Calculated properties

amorphous InGaZnO_x (In/Ga/Zn molar ratio 5/1/6), O atom (bonded to 2 In, 1 Ga and 1 Zn; to 1 In, 1 Ga and 1 Zn without the defect; 2.93 Å from the defect) at interstitial H (charge -1; as a hydroxyl; nearest metals Zn at 2.4 Å, In at 2.4 Å, Zn at 2.4 Å, In at 2.5 Å and Zn at 2.9 Å); LAK on r²SCAN geometries (remark: such values missed their lab check; a learned potential made the glass; the structure isn't a minimum in HSE06; it may ionize in a larger cell; metals trap two of the electrons, and in HSE06 such forms are almost never as stable as charge +1); quadrupole coupling C_Q of ¹⁷O: 2.91 MHz
pre-reactive complex for gas-phase ligand exchange between HfH3F and AlH3 to form HfH4 and AlH2F, singlet state; ωB97X-D3(BJ); Al-F distance (bond that the reaction forms): 4.01 Å; Al-F Mayer bond order (bond that the reaction forms): 0.00
GaN(10-10) with all Ga on-top sites singly occupied by NH2 and all N on-top sites by H, band of the Ga-N stretch of NH2 bonded to Ga (mixed with the antisymmetric Ga-N stretch of NH bonded to three Ga; 6 modes per cell), 1.0 nm² surface cell; r²SCAN+rVV10; harmonic wavenumber of the band's lowest mode: 585 cm-1; harmonic wavenumber of the band's highest mode: 616 cm-1
a-SiO2 at a surface coverage of 4.1 OH/nm², reaction O-H* + O-Y(OH)2* → (O)2Y(OH)* + H2O (condensation; following O-H* + YCp3 → O-Y(C5H5)2* + CpH and then O-Y(C5H5)2* + H2O → O-Y(C5H5)(OH)* + CpH and then O-Y(C5H5)(OH)* + H2O → O-Y(OH)2* + CpH; the grafted Y is bonded to two O and one OH of the surface), cell area 1.45 nm²; HSE06-D3(BJ)//r²SCAN+rVV10 (remark: a surface group had already gained or lost an atom, unlike in the equation; one patch of a glass that a learned potential made; the starting fragment isn't quite the equation's); theoretical gap of the thin slab with its surface states (before the step): 6.25 eV; highest occupied level of the slab (before the step, relative to vacuum): -8.02 eV; lowest unoccupied level of the slab (before the step, relative to vacuum): -1.77 eV; theoretical gap of the thin slab with its surface states (at the transition state): 6.97 eV
gaseous SnH2(PH3), name: dihydrido(phosphine)tin; binary-encounter-Bethe (BEB) theory on G0W0 levels//ωB97X-D3(BJ) (remark: not checked against measurements); electron-impact ionization rate coefficient (Maxwellian electrons, kT = 2 eV): 1e-15 m³/s; electron-impact ionization rate coefficient (Maxwellian electrons, kT = 3 eV): 5.8e-15 m³/s; electron-impact ionization rate coefficient (Maxwellian electrons, kT = 5 eV): 2.8e-14 m³/s; electron-impact ionization rate coefficient (Maxwellian electrons, kT = 10 eV): 1.1e-13 m³/s
(Ca, Zr)-codoped w-AlN with Ca on 8.33% and Zr on 8.33% of cation sites, (0001) epitaxial film, biaxial strain of +1%, alloy modelled by one Al40Ca4Zr4N48 SQS, spatially uniform P reversal passing through hexagonal BN-like layers; HSE06 on r²SCAN+rVV10 geometries (remark: not checked against measurements); switching barrier: 293.6 meV per formula unit
oxalic-acid wet-etch step cleaving the Mo-O bond of MoO2(OH)-OMoO2OH, a cluster representing MoO3, in water, 3 additional explicit water molecules, 1 M etchant, pathway in which the metal first binds the incoming group; ωB97M-V/SMD//B3LYP-D4 (remark: this method missed its lab check; no saddle was found, so a constrained structure stands in for it; includes the metal's uptake of water; the metal may hold too few waters; forms with a further bridge, which can be much lower, were left out); electronic energy of the second transition state relative to the separated reactants (Mo-O forms): -65.6 kJ/mol
amorphous In-Zn oxide (In:Zn = 2:1), H atom (neighbours Zn at 1.64 Å (which has 4 O); nearest O at 2.69 and 2.83 Å) at interstitial H (charge -1; as H on metal; nearest metals Zn at 1.6 Å, Zn at 2.4 Å, In at 2.7 Å, In at 3.3 Å and In at 3.4 Å); HSE06 on r²SCAN geometries (remark: such values missed their lab check, which had only other elements; a learned potential made the glass; usually not the lowest form at this charge); quadrupole coupling C_Q of ²H: 0.055 MHz; field-gradient asymmetry η: 0.13
CH2CHCH2-precovered Ru(0001) (2.9 CH2CHCH2 per nm²) with adsorbed HCOO, supercell area of 1.02 nm²; rev-vdW-DF2; shortest bond from adsorbate O to surface Ru: 2.15 Å; O-C bond length within the adsorbate: 1.27 Å; C-H bond length within the adsorbate: 1.11 Å
AlN(0001) with 0.75 ML NH2 and 0.25 ML NH3 on top Al sites, recoil ejection of NH3 from the surface, center-of-mass impulse on NH3 along the outward normal, with its N atom 0.61 Å below the highest atom and 1 N-Al bond to the substrate, cell area 1.00 nm², T = 0 K; RPBE on r²SCAN geometries (remark: not checked against measurements); frozen-atom removal energy (to take neutral NH3 far away with every atom frozen): 1.59 eV
H atom in an interstitial position near the boundary between orthorhombic HfO2(100) and amorphous Al2O3, 6.3 Å into the orthorhombic HfO2 from interface 2, bonded to 1 O at charge +1, bonded to 2 Hf at charge -1, Fermi level at the VBM of orthorhombic HfO2, against H2 molecules; HSE06 hybrid DFT (remark: one site in one model; its depth differs with its charge; not checked against measurements); formation energy (charge +1): -2.82 eV
CuAu-I ordered GaInAs2, Pt diffusing interstitially, an ordered alloy, path: the lowest for long-range travel, charge 0; DD-r²SCAN (remark: a rival form or path lies close; not checked against measurements); lowest principal value of the saddle's elastic dipole less the ground state's orientation average (positive if it expands the crystal): -4.3 eV; middle principal value of the saddle's elastic dipole less the ground state's orientation average (positive if it expands the crystal): -0.4 eV; highest principal value of the saddle's elastic dipole less the ground state's orientation average (positive if it expands the crystal): 3.6 eV